Simulation summary

orthorhombic Ag₃CaSi₂ in Cmmm, no. 65
functional: PET-OMAD-S (machine-learned potential)
lowest zone-center optical phonon frequency (negative if imaginary): 53.64 cm^-1

tetragonal Mg₃CaSr₂ in P4/mmm, no. 123
functional: HSE06
electronic density of states near the Fermi level (within about 0.2 eV): 0.718 states/eV per atom

monoclinic Sc₄AsSbBi₂ in P2/m, no. 10
functional: PET-MAD-S 1.6 (machine-learned potential)
lowest zone-center optical phonon frequency (negative if imaginary): 56.68 cm^-1

orthorhombic Sc₂BaS₂Se₂ in Cccm, no. 66
functional: PBEsol
me*: 0.85 m0

orthorhombic Cd₃MgSeS₃ in Amm2, no. 38
functional: PBEsol
incompressibility: 58 GPa

tetragonal Ag₂SrS₂ in I4₁/amd, no. 141, +2% uniaxial deformation along [110]
functional: PBEsol
atomic volume: 23.1 Å^3/atom

rhombohedral Mg₄NaSb₃ in R3̄m, no. 166
functional: PET-MAD-S 1.6+D3(BJ) (machine-learned potential)
remark: without LO-TO splitting
top zone-centre optical mode: 312 cm^-1

rhombohedral RhAlF₆ in R3̄, no. 148, +1.5% uniaxial deformation along [11̄00]
functional: PBEsol
lowest zone-center optical phonon frequency (negative if imaginary): 151.8 cm^-1
average electronic part of the relative permittivity: 2.942
orientationally averaged refractive index in the long-wavelength limit: 1.715